| Compound | Symmetry | Method | Spin moment of zirconium [Bohr magnetons] | Spin moment of cobalt [Bohr magnetons] |
|---|---|---|---|---|
| B2 zirconium cobalt | Pm-3m | RPBE | 0.09 | 1.17 |